DFT results

[r²SCAN with semicore states] amorphous phase of In-Ga-Zn-O with 5:1:6 cation stoichiometry, Zn atom (bonded to 4 O at 1.93 to 2.01 Å) (the lower in coupling of 2 such), non-defective cell, melt-quench realization 1 (remark: such values missed their lab check; a learned potential made the glass): ⁶⁷Zn NMR quadrupolar coupling parameter C_Q = -11.4 MHz
[HSE06 on r²SCAN geometries] a-InGaZnO4 (cooling rate 270 K/ps), Zn atom (bonded to 4 O; 3.54 Å from the defect) at interstitial H (charge -1; as H on metal; nearest metals Ga at 1.6 Å, Ga at 2.0 Å, In at 2.6 Å, Zn at 3.5 Å and Zn at 3.5 Å) (remark: such values missed their lab check; a learned potential made the glass; usually not the lowest form at this charge): ⁶⁷Zn NMR quadrupolar coupling parameter C_Q = 16.6 MHz
[r²SCAN with semicore states] amorphous In-Ga-Zn oxide (In:Ga:Zn = 3:1:2), Zn atom (bonded to 4 O at 1.93 to 2.06 Å), defect-free, quenched sample 3 (remark: such values missed their lab check; a learned potential made the glass): ⁶⁷Zn NMR quadrupolar coupling parameter C_Q = 30.1 MHz
[r²SCAN] amorphous In-Ga-Zn oxide (In:Ga:Zn = 1:4:1), Zn atom (bonded to 4 O; 2.50 Å from the defect) at an O vacancy holding one H (charge -1; as H on metal; the missing O was bonded to 1 In and 2 Ga; nearest metals Ga at 1.4 Å, In at 1.9 Å, Ga at 2.1 Å, In at 3.4 Å and Ga at 3.5 Å) (remark: such values missed their lab check; a learned potential made the glass; metals trap two of the electrons, and in HSE06 such forms are almost never as stable as charge +1): ⁶⁷Zn NMR quadrupolar coupling parameter C_Q = -26.6 MHz, electric field gradient asymmetry parameter = 0.88
[HSE06 on r²SCAN geometries] amorphous phase of In-Ga-Zn-O with 1:1:4 cation stoichiometry, Zn atom (bonded to 4 O; 3.44 Å from the defect) at an O vacancy holding one H (charge -1; as H on metal; the missing O was bonded to 1 In, 1 Ga and 2 Zn; nearest metals Zn at 1.6 Å, In at 1.6 Å, Zn at 2.1 Å, Zn at 2.4 Å and Ga at 2.9 Å) (remark: such values missed their lab check; a learned potential made the glass; it may ionize in a larger cell; metals trap two of the electrons, and in HSE06 such forms are almost never as stable as charge +1; the sign means little, as η is near 1): ⁶⁷Zn NMR quadrupolar coupling parameter C_Q = -24.5 MHz
[LAK on r²SCAN geometries] amorphous ternary oxide containing indium and zinc in a mole ratio of 1 to 3, Zn atom (bonded to 4 O; 3.12 Å from the defect) at interstitial H (charge +1; as a hydroxyl; nearest metals Zn at 2.3 Å, Zn at 2.4 Å, Zn at 2.4 Å, Zn at 2.6 Å and Zn at 2.6 Å) (remark: such values missed their lab check; a learned potential made the glass): ⁶⁷Zn NMR quadrupolar coupling parameter C_Q = -19.8 MHz
[LAK on r²SCAN geometries] amorphous ternary oxide containing gallium and zinc in a mole ratio of 1 to 2, Zn atom (bonded to 4 O; 3.53 Å from the defect) at an O vacancy holding one H (charge +1; as H on metal; the missing O was bonded to 4 Zn; nearest metals Zn at 1.8 Å, Zn at 2.0 Å, Zn at 2.5 Å, Zn at 3.0 Å and Ga at 3.0 Å) (remark: such values missed their lab check; a learned potential made the glass): ⁶⁷Zn NMR quadrupolar coupling parameter C_Q = 14.1 MHz
[r²SCAN] amorphous phase of In-Ga-Zn-O with 1:3:6 cation stoichiometry, Zn atom (bonded to 4 O; to 6 O without the defect; 3.92 Å from the defect) at an O vacancy (charge 0; the missing O was bonded to 1 Ga and 3 Zn; nearest metals Zn at 1.5 Å, Zn at 1.6 Å, Zn at 1.9 Å, Ga at 2.6 Å and Zn at 3.1 Å) (remark: such values missed their lab check; a learned potential made the glass; includes a lasting rearrangement of the glass): ⁶⁷Zn NMR quadrupolar coupling parameter C_Q = 23.0 MHz, electric field gradient asymmetry parameter = 0.34
[r²SCAN] amorphous In-Ga-Zn oxide (In:Ga:Zn = 2:1:2), Zn atom (bonded to 4 O; 3.96 Å from the defect) at an O vacancy holding two H (charge 0; as two H on metals; the missing O was bonded to 1 In, 1 Ga and 2 Zn; nearest metals Zn at 2.0 Å, Zn at 2.0 Å, Ga at 2.5 Å, In at 2.8 Å and Zn at 3.1 Å) (remark: such values missed their lab check; a learned potential made the glass; includes a lasting rearrangement of the glass): ⁶⁷Zn NMR quadrupolar coupling parameter C_Q = -21.9 MHz, electric field gradient asymmetry parameter = 0.77
[HSE06 on r²SCAN geometries] amorphous In-Ga-Zn oxide (In:Ga:Zn = 2:1:1), Zn atom (neighbours O at 1.89, 1.90, 1.95 and 1.98 Å; nearest metal Zn at 2.70 Å; 2.35 Å from the defect) at an O vacancy (charge +2; the missing O was bonded to 2 In and 1 Zn; nearest metals In at 2.2 Å, Zn at 2.4 Å, In at 2.4 Å, In at 3.1 Å and Zn at 3.2 Å) (remark: such values missed their lab check; a learned potential made the glass): ⁶⁷Zn NMR quadrupolar coupling parameter C_Q = -19.3 MHz, electric field gradient asymmetry parameter = 0.69
[r²SCAN] amorphous phase of In-Ga-Zn-O with 5:1:3 cation stoichiometry, Zn atom (bonded to 3 O; to 4 O without the defect; 2.38 Å from the defect) at an O vacancy (charge +2; the missing O was bonded to 1 Ga and 2 Zn; nearest metals Zn at 2.4 Å, Ga at 2.5 Å, Zn at 2.7 Å, Zn at 3.0 Å and Zn at 3.4 Å) (remark: such values missed their lab check; a learned potential made the glass; includes a lasting rearrangement of the glass): ⁶⁷Zn NMR quadrupolar coupling parameter C_Q = 56.9 MHz, electric field gradient asymmetry parameter = 0.16
[r²SCAN] amorphous phase of In-Ga-Zn-O with 1:2:1 cation stoichiometry, Zn atom (bonded to 4 O; 2.58 Å from the defect) at an O vacancy holding two H (charge +2; as one H on metal and a hydroxyl; the missing O was bonded to 2 In, 1 Ga and 1 Zn; nearest metals Zn at 2.0 Å, Ga at 2.1 Å, In at 2.5 Å, In at 2.9 Å and Ga at 3.2 Å) (remark: such values missed their lab check; a learned potential made the glass): ⁶⁷Zn NMR quadrupolar coupling parameter C_Q = -22.0 MHz, electric field gradient asymmetry parameter = 0.53